Calculated properties

According to PBE0-D3(BJ)//ωB97X-D3(BJ), the gas-phase dissociative ionization e⁻ + SiH(NMe2)2 → Si(NMe2)2⁺ + H + 2 e⁻ (remark: not checked against measurements) has a thermodynamic energy threshold E_thr at 0 K of 9.27 eV.

According to PBE0-D3(BJ)//ωB97X-D3(BJ), the gas-phase dissociative ionization e⁻ + MoCl5(SMe2) → MoCl5⁺ + Me2S + 2 e⁻ (remark: not checked against measurements) has a thermodynamic energy threshold E_thr at 0 K of 10.08 eV.

According to r²SCAN-D4//ωB97X-D3(BJ), the gas-phase dissociative ionization e⁻ + Bi(vinyl) → Bi⁺ + C2H3 + 2 e⁻ (remark: not checked against measurements; an atom's spin-orbit lowering may be too small) has a thermodynamic energy threshold E_thr at 0 K of 9.52 eV.

At the CCSD(T)//ωB97X-D3(BJ) level, the gas-phase reaction e + AlCl2(SH) → SH⁺ + AlCl2 + 2e (remark: not checked against measurements) shows a thermodynamic energy threshold E_thr at 0 K of 14.35 eV.

At the B2GP-PLYP-D3(BJ)//ωB97X-D3(BJ) level, the gas-phase electron-impact dissociative ionization e + Nb(SiH3)Cl4 → NbCl4⁺ + SiH3 + 2e (remark: not checked against measurements) shows a thermodynamic energy threshold E_thr at 0 K of 9.18 eV.

According to ωB97M-V//ωB97X-D3(BJ), the gas-phase dissociative ionization e⁻ + P(iPr)Cl2 → P(iPr)Cl + Cl⁺ + 2 e⁻ (remark: not checked against measurements) has a thermodynamic energy threshold E_thr at 0 K of 16.53 eV.

According to PBE0-D3(BJ)//ωB97X-D3(BJ), the GeBr⁻ + O dissociation channel of electron attachment to an isolated GeOBr molecule (remark: not checked against measurements) has a thermodynamic energy threshold E_thr at 0 K of 2.60 eV.

According to ωB97M-V//ωB97X-D3(BJ), the gas-phase dissociative ionization e⁻ + TiCl4(OMe2) → TiCl4⁺ + Me2O + 2 e⁻ (remark: not checked against measurements) has a thermodynamic energy threshold E_thr at 0 K of 11.73 eV.